YZnGe [P63/mmc], (0001) surface, ending in half a plane of Y over Ge / r2SCAN meta-GGA / surface energy: 1.63 J/m²
LaPt2Si2 [P4/nmm, #129], (1 0 1) surface plane, terminated by a half-occupied layer of La over PtSi / r2SCAN meta-GGA / surface energy: 1.40 J/m²
Pt3AgZn2 [P4/mmm, #123], (1 0 3) surface plane, terminated by Pt over PtAgZn2 / r2SCAN meta-GGA / surface energy: 1.42 J/m²
Ba2Cu2CoO2S2 [I4/mmm, #139], (1 0 5) surface plane, terminated by a half-occupied layer of O over Cu / r2SCAN meta-GGA / surface energy: 0.59 J/m²
ZrCuSi2 [P4/nmm, #129], (1 0 0) surface plane, terminated by ZrCuSi2 over ZrCuSi2 / r2SCAN meta-GGA / surface energy: 2.00 J/m²
Sc6Ga2CO [P4/mmm, #123], (1 0 1) surface plane, terminated by a half-occupied layer of Sc2O over ScGa / r2SCAN meta-GGA / surface energy: 1.67 J/m²
C4H8K2N4NiO10 [P21/c], (011) surface, ending in 2 H over H / r2SCAN+U+rVV10 / surface energy: 0.42 J/m²
La2MoO5 [I4/m, #87], (2 1 1) surface plane, terminated by 4 O over MoO / r2SCAN+U / surface energy: 0.73 J/m²
lithium aluminium chloride [P2_1/c, #14], (0 1 0) surface plane, terminated by Li over Cl / r2SCAN meta-GGA / surface energy: 0.11 J/m²
CePdIn4 [Cmcm, #63], (1 1 2) surface plane, terminated by In over Pd and CeIn2 / r2SCAN meta-GGA / surface energy: 0.81 J/m²
MnGeO3 [C2/c], (001) surface, ending in O over O and O / r2SCAN+U / surface energy: 1.20 J/m²
AgZnScF6 [P-31c, #163], (10-12) surface plane, terminated by 2 F over 2 F and ZnSc / r2SCAN meta-GGA / surface energy: 0.45 J/m²